Calculated properties

We ran DFT (r2SCAN) on a calcium substitutional on vanadium in A15 PdV₃ (Pm3̄n) (site fraction 1/24) and found that its length of lattice vector a is 4.821 angstrom, its average bond length at the dopant site (14 nearest neighbors) is 2.895 angstrom and its ΔV_atom/V_atom is 2.535 %.
We ran DFT (r2SCAN) on a phosphorus substitutional on carbon (site 4 of 6) in V₃NbTa₄C₈ (Pmm2) (site fraction 1/16) and found that its length of lattice vector a is 3.140 angstrom, its lattice parameter b is 8.771 angstrom, its cell parameter along the c axis is 6.244 angstrom, its average bond length at the dopant site (6 nearest neighbors) is 2.378 angstrom and its ΔV_atom/V_atom is 3.212 %.
When Fe7CoB4 (Amm2) is calculated with DFT (r2SCAN), the length of lattice vector a is 7.183 angstrom, the lattice parameter b is 4.212 angstrom and the cell parameter along the c axis is 7.191 angstrom.
When a tellurium substitutional on chlorine in Sb₄O₅Cl₂ (P2₁/c) (site fraction 1/8) is calculated with DFT (r2SCAN), the length of lattice vector a is 6.479 angstrom, the lattice parameter b is 5.154 angstrom, the cell parameter along the c axis is 13.47 angstrom, the average distance from the dopant atom to the nearest neighboring atom is 3.065 angstrom and the ΔV_atom/V_atom is 1.590 %.
When GaV₂Ti₂S₈ (Imm2) is calculated with DFT-PBEsol, the length of lattice vector a is 6.755 angstrom, the lattice parameter b is 6.911 angstrom and the cell parameter along the c axis is 9.699 angstrom.
We ran DFT-PBEsol on CrBaS₃ (P6₃/mmc) and found that its length of lattice vector a is 6.583 angstrom and its cell parameter along the c axis is 5.479 angstrom.
When Si substituting for Ge (next to 1 Ge and 3 Sn) in Sn2Ge3C (Cm) (1 in 18) is calculated with DFT (r2SCAN), the length of lattice vector a is 13.08 angstrom, the lattice parameter b is 3.948 angstrom, the cell parameter along the c axis is 5.635 angstrom, the average bond length at the dopant site (4 nearest neighbors) is 2.538 angstrom and the ΔV_atom/V_atom is -0.315 %.
We ran DFT (r2SCAN) on a hafnium substitutional on titanium (site 3 of 3) in Pd₄RhTi₅ (P4/mmm) (site fraction 1/20) and found that its length of lattice vector a is 2.857 angstrom, its cell parameter along the c axis is 18.81 angstrom, its average bond length at the dopant site (12 nearest neighbors) is 2.814 angstrom and its ΔV_atom/V_atom is 0.865 %.
When a lithium substitutional on silver in GaCu₂AgSc₄ (R3̄m) (site fraction 1/4) is calculated with DFT (r2SCAN), the length of lattice vector a is 4.678 angstrom, the cell parameter along the c axis is 23.01 angstrom, the average bond length at the dopant site (8 nearest neighbors) is 2.878 angstrom and the ΔV_atom/V_atom is -0.100 %.
We ran r²SCAN+D3(BJ) on ReMo₃TaS₁₀ (Cm) and found that its length of lattice vector a is 12.45 angstrom, its lattice parameter b is 3.192 angstrom, its cell parameter along the c axis is 14.22 angstrom, its crystallographic density D_x is 5.992 g/cm^3, its avg. NN distance r_NN is 2.398 angstrom and its lattice angle β of the conventional cell is 106.9 deg.
When Zn substituting for Al (site 1 of 3) in GaAlPSb (Pm) (1 in 12) is calculated with DFT (r2SCAN), the length of lattice vector a is 7.104 angstrom, the lattice parameter b is 4.078 angstrom, the cell parameter along the c axis is 10.10 angstrom, the average bond length at the dopant site (4 nearest neighbors) is 2.477 angstrom and the ΔV_atom/V_atom is -0.451 %.
We ran DFT (r2SCAN) on MgLaPdAg (R3m) and found that its length of lattice vector a is 4.676 angstrom, its cell parameter along the c axis is 14.54 angstrom, its crystallographic density D_x is 6.832 g/cm^3, its avg. NN distance r_NN is 2.838 angstrom and its minimum distance between any two atoms is 2.742 angstrom.